DFT results

PET-OMat-S (machine-learned potential) predicts that Ga2Au2La [I4/mmm] has a volume of 21.4 Å^3/atom.
LDA gives InZnPS [R3m] a volume of 21.8 Å^3/atom.
vdW-DF3-opt1 gives Al3GaP3As [R3m] a volume of 21.1 Å^3/atom.
r2SCAN gives CoIr2Ba [R3m] a volume of 22.9 Å^3/atom.